At the HSE06 on r²SCAN geometries level, a Ga atom (bonded to 4 O; 3.17 Å from the defect) at an O vacancy holding one H (charge -1; as H on metal; the missing O was bonded to 3 Ga; nearest metals Ga at 1.9 Å, Ga at 2.0 Å, Ga at 2.5 Å, Ga at 2.9 Å and Zn at 3.0 Å) in Ga-Zn-O in the amorphous phase (Ga:Zn at. ratio 5:1) (remark: such values missed their lab check; a learned potential made the glass; metals trap two of the electrons; includes a lasting rearrangement of the glass; the sign means little, as η is near 1) shows a ⁷¹Ga C_Q of 11.5 MHz.